At the PET-OMAD-S (machine-learned potential) level, a neutral N interstitial in Nb [Im-3m] (32-atom cell, from the pure elements) shows a formation energy E_f of -2.5 eV.
At the PBE level, a hydrogen-on-oxygen substitution (H_O) in CaCl2-type titania (doped with 12.5% hydrogen and biaxially strained by -1.5% in the (100) plane) shows an a-axis lattice constant of 4.575 Å, a unit cell dimension b of 4.812 Å, a c lattice constant of 2.919 Å, an average distance from the dopant site to its 3 nearest neighbors of 2.138 Å and a ΔV_atom/V_atom of 1.713 %.
According to HSE06@PBE, the (001) CaC2-type barium peroxide surface (6.9 Å thick layer) has an IP of 5.7 eV.
According to r2SCAN, the (112̄0) CuPt-ordered Al₀.₅Ga₀.₅As surface (8.0 Å thick layer) has an electron affinity of 4.1 eV.
At the HSE06 level, a sulfur-on-chlorine substitution (S_Cl) in Rb₂Cs₂PCl [R3̄m] (substitution level 1/4) shows a net spin magnetic moment per cell of 1 Bohr magnetons and a maximum local spin moment of 0.135 Bohr magnetons.
At the SevenNet-0+D3(BJ) (machine-learned potential) level, neutral lithium in an interstitial position (Liᵢ) in willemite-II silicon nitride [I4̄3d] (N-rich limit, 28-atom supercell) shows a formation energy E_f of 1.9 eV.
According to PBE, the (001) aluminium phosphate surface [P2₁] (13.5 Å thick layer) has an IP of 7.8 eV.
At the PBEsol level, the (110) rhodium dioxide surface [P4₂/mnm] (9.5 Å thick layer) shows a DOS near EF (about ±0.2 eV) of 0.781 states/eV per atom.
At the PBE0 level, an iron-on-titanium substitution (Fe_Ti) in BaPbTi₂O₆ [Imm2] (25% Fe-doped) shows a computed HOMO-LUMO energy gap ΔEHL of 1.656 eV, a net spin magnetic moment per cell of 4 Bohr magnetons and a maximum local spin moment of 3.258 Bohr magnetons.
According to rev-vdW-DF2, Fe₂PCl [P4mm] has a DOS near EF (about ±0.2 eV) of 0.671 states/eV per atom, an average band velocity magnitude at EF of 2.322 10⁵ m/s, a spin polarization near EF of -23.62 % and a maximum local spin moment of 2.077 Bohr magnetons.
At the PBEsol level, a (0001)-oriented film of cobalt (ca. 8 Å thick, outermost cobalt exchanged for copper) shows an avg. NN distance rNN of 2.419 Å, a geometric thickness (center to center of the outermost atoms) of 6.057 Å and a substituent–host NN distance in the slab of 2.518 Å.
According to PBE+D3(BJ), a sheet of Sb4AsTe4Br [Cm] (2 layers) has an avg. NN distance rNN of 2.906 Å, a geometric thickness (center to center of the outermost atoms) of 17.57 Å and an average layer-to-layer distance of 10.02 Å.
According to LDA (VWN), the (111) L12 Pd₃Fe surface (11.2 Å thick layer) has a DOS near EF (about ±0.2 eV) of 1.029 states/eV per atom, a spin polarization near EF of -49.50 % and a maximum local spin moment of 3.280 Bohr magnetons.
At the LDA level, Hf2ZrS2Se4 [Cm] shows a computed direct band gap of 1.182 eV.
According to PBE, a phosphorus-on-silicon substitution (P_Si) in Si₄GeC₃ [P4̄3m] (6.25% P-doped) has a DOS near EF (about ±0.4 eV) of 0.055 states/eV per atom.
At the PBE+D3(BJ) level, Cs₂AgBiI₄Br₂ [I4/mmm] (remark: doubtful: the cell and its end members may not have kept one structure) shows an excess enthalpy over a mechanical mixture of Fm3̄m Cs₂AgBiBr₆ and Fm3̄m Cs₂AgBiI₆ of 4.965 meV per atom.
According to HSE06@PBE, InGa₅N₆ [Pm] has a computed energy band gap of 2.0 eV.
At the PBEsol level, the (112̄0) TaInS₂ surface [P6̄m2] (6.6 Å thick layer) shows a specific surface energy of 1.2 J m⁻².
At the AM05 level, Fe₃NiSbAs₇ [Pm] (remark: doubtful: it includes the strain energy of another functional's geometry) shows an E_f of -0.3 eV atom⁻¹.
According to PET-OMat-S (machine-learned potential), KTiPBr [R3m] has a lowest zone-centre optic mode frequency (negative when imaginary) of 72.55 cm-1.
At the PBEsol level, the (112̄0) ordered Sn₀.₂₅Si₀.₂₅Ge₀.₅ surface [R3m] (slab thickness 6.2 Å, H-passivated) shows an IP of 4.7 eV.
According to LDA, the (100) ordered AlP₀.₄As₀.₆ surface [I4̄m2] (4.0 Å thick layer) has an electron affinity of 4.0 eV.
At the SevenNet-l3i5 (machine-learned potential) level, a zinc-on-aluminum substitution (Zn_Al) in vanadium aluminum carbide MAX phase [P6₃/mmc] (substitution level 1/8) shows a ΔE_sub of 0.2 eV.
At the PBE+D3(BJ) level, a sheet of WMoS4 [Cm] (2 layers) shows an avg. NN distance rNN of 2.403 Å, a geometric thickness (center to center of the outermost atoms) of 9.187 Å and an average layer-to-layer distance of 6.046 Å.
At the r2SCAN level, a neutral missing sulfur atom (v_S) (site 3 of 6) in WMo₃S₆Se₂ [Cm] (supercell of 24 atoms) shows a computed HOMO-LUMO energy gap ΔEHL of 0.195 eV.
According to PBEsol, niobium monocarbide [F4̄3m] has an a-axis lattice constant of 4.797 Å, a mass density of 6.312 g/cm³, an avg. NN distance rNN of 2.077 Å and a minimum atomic pair distance r_min of 2.077 Å. In the lab, NbC (Fm-3m) shows a density of 7.8 g/cm³ (298 K).
According to PBE, IrNiGe2 [Pmn21] (remark: doubtful) has a DOS near EF (about ±0.2 eV) of 0.197 states/eV per atom.
At the PBEsol level, In2Ga2S3Se [Pm] shows an E_f of -0.5 eV atom⁻¹.
According to r²SCAN+D3(BJ), a sulfur-on-arsenic substitution (S_As) in ordered GaAs₀.₅Sb₀.₅ [P3m1] (11.1% S-doped) has a DOS near EF (about ±0.4 eV) of 0.148 states/eV per atom.
At the PBE level, a neutral missing copper atom (v_Cu) in Be₄CuCd [F4̄3m] (supercell of 24 atoms) (remark: doubtful) shows a DOS near EF (about ±0.4 eV) of 0.151 states/eV per atom.
At the PBEsol level, the (101̄0) hexagonal manganese antimonide surface (3.5 Å thick layer) shows a workfunction of 4.5 eV.
At the r2SCAN level, neutral antisite sulfur on the mercury sublattice (S_Hg) (site 2 of 3) in Cd₃Hg₃SSe₅ [P3m1] (supercell of 36 atoms) shows a mean outward displacement of first-shell atoms from the defect site of -0.050 Å and a maximum atomic displacement in the host lattice of 0.240 Å.